{"compound": "hexagonal gallium(III) nitride", "system": "substitutional Mo on the Ga site (Mo_Ga), charge +1, spin 1, about C3v symmetry, nucleus: Ga with 4 N at 1.94 to 1.98 Å, 3.27 Å from the atom with the most spin, mean of 3 alike", "method": "DD-PBE0 on HSE06 geometries", "⁶⁹Ga nuclear quadrupole coupling eQV_zz/h [MHz]": 10.6, "∫(ρ↑ − ρ↓) dV over the atom's Voronoi cell [electrons]": 0.012}
{"compound": "monoclinic gallium(III) oxide", "system": "defect pair of substitutional Hf on the Ga site and substitutional Li on the Ga site (Hf_Ga–Li_Ga), charge 0, spin 1/2, on the Ga site with 6 O at a mean 2.00 Å and the Ga site with 6 O at a mean 2.00 Å, about C1 symmetry, nucleus: Ga with 6 O at 1.93 to 2.06 Å, 2.06 Å from the atom with the most spin", "method": "HSE06", "⁶⁹Ga nuclear quadrupole coupling eQV_zz/h [MHz]": 19.7, "asymmetry parameter η": 0.42, "∫(ρ↑ − ρ↓) dV over the atom's Voronoi cell [electrons]": -0.006, "local s-channel spin population (PAW-sphere projection) [electrons]": -0.003, "local p-channel spin population (PAW-sphere projection) [electrons]": -0.006}